{"compound": "Sr2TaNbO7", "space_group": "Cm, monoclinic", "method": "hybrid DFT (HSE06)", "mean separation ⟨d⟩ between niobium and its 4 closest neighbors [Å]": 1.865, "mean separation ⟨d⟩ between tantalum and its 4 closest neighbors [Å]": 1.878}
{"compound": "AgHfNbO5", "space_group": "C2/c, monoclinic", "method": "DFT (r2SCAN)", "mean separation ⟨d⟩ between niobium and its 4 closest neighbors [Å]": 1.847}
{"compound": "NbIO4F2", "space_group": "P1, triclinic", "method": "rVV10", "mean separation ⟨d⟩ between niobium and its 4 closest neighbors [Å]": 1.935}
{"compound": "Sn2Nb2O7", "space_group": "C2/m, monoclinic", "method": "DFT (r2SCAN)", "mean separation ⟨d⟩ between niobium and its 4 closest neighbors [Å]": 1.886}